Simulation summary

InB5P3Sb3 (P3m1, trigonal) by HSE03 => computed VBM–CBM gap 0.00 eV
PbHgSi2P4 (I-4, tetragonal) by HSE06 => computed VBM–CBM gap 0.00 eV
Cd5ZnS2Te4 (Cm, monoclinic) by TPSSh => computed VBM–CBM gap 1.28 eV
YAu (Cmcm, orthorhombic) by PBEsol => computed VBM–CBM gap 0.00 eV
FeCo3Zn4 (P4/mmm, tetragonal), +3% biaxial strain in the (001) plane by OFR2 => computed VBM–CBM gap 0.00 eV
YWF6 (Fm-3m, cubic), +1% biaxial strain in the (001) plane, other dimensions held by r2SCAN => computed VBM–CBM gap 0.00 eV
Cs2NaCoC6N6 (Fm-3m, cubic), +3.6% biaxial strain in the (001) plane, other dimensions held by HSE06 => computed VBM–CBM gap 6.75 eV
ScPt5As (P4/mmm, tetragonal), on the lattice of ScPt5P by rMS-RPBEl => computed VBM–CBM gap 0.00 eV
ScTiTaO6 (P-31c, trigonal) by LDA => computed VBM–CBM gap 2.93 eV
KTlCdSnTe4 (I222) by HSE06 => computed VBM–CBM gap 1.72 eV
Zr2S3 (C2/m, monoclinic), -2.25% uniaxial strain along [100], other dimensions held by GFN1-xTB (tight binding) => computed VBM–CBM gap 0.00 eV
tellurium disulfide (P-3m1, trigonal) by r2SCAN50 => computed VBM–CBM gap 2.47 eV
C8H7NO2 (P2_1, monoclinic) by HSE06+D3 => computed VBM–CBM gap 3.52 eV
CaTeO3 (P21/c) by MS2 => computed VBM–CBM gap 3.69 eV
Ti3Nb3Ge2Si (P-62m, hexagonal) by LDA => computed VBM–CBM gap 0.00 eV
C34H54Te2 (P-1, triclinic) by HISS => computed VBM–CBM gap 2.96 eV
ytterbium oxide chloride (R-3m, rhombohedral), -2% uniaxial strain along [11-20] by B3LYP (remark: 4f levels left out) => computed VBM–CBM gap 6.44 eV
MgCd3SeSTe2 (Cm, monoclinic) by B3PW91 => computed VBM–CBM gap 1.99 eV
Co8InGaAl6 (Fmmm, orthorhombic) by PBEsol => computed VBM–CBM gap 0.00 eV
Ge2TiSnO6 (Fm-3m, cubic) by HSEsol => computed VBM–CBM gap 3.04 eV
CaCoS2O8 (C2/m, monoclinic), +0.5% uniaxial strain along [100] by GW (G₀W₀@HSE06) => computed VBM–CBM gap 7.72 eV
BaAgZn6 (P4/mmm, tetragonal) by HSE06 => computed VBM–CBM gap 0.00 eV
Ir2Cu5 (R-3m, rhombohedral), on the lattice of Co2Cu5 by PBEsol => computed VBM–CBM gap 0.00 eV
Ti3Pd2PtIn3 (P-62m, hexagonal) by LDA => computed VBM–CBM gap 0.00 eV
elemental selenium (Cmme, orthorhombic), at 6 GPa by optPBE-vdW => computed VBM–CBM gap 0.00 eV [observed: Se (hexagonal, P3121) at ambient pressure: band gap = 1.77 eV]
SeO2Cl2 (Fdd2), at 8 GPa by HSE06+D3 => computed VBM–CBM gap 4.08 eV
C16H22O8 (P-1, triclinic), at 2 GPa by rVV10 => computed VBM–CBM gap 2.51 eV
SrPb5Te6 (C2/m, monoclinic), +1.5% biaxial strain in the (001) plane by revPBE0 => computed VBM–CBM gap 2.13 eV
ordered Sn1.25Si0.75Pb (P3m1, trigonal), at 2 GPa by HSE06 => computed VBM–CBM gap 0.00 eV
Cd6TeS5 (P31m, trigonal) by HSE06 => computed VBM–CBM gap 1.98 eV
In2GaBSb4 (I-42m) by HSE06 => computed VBM–CBM gap 0.25 eV
La2In2SeS5 (Cm, monoclinic), on the lattice of Y2In2SeS5 by r2SCAN+D3(BJ) => computed VBM–CBM gap 1.13 eV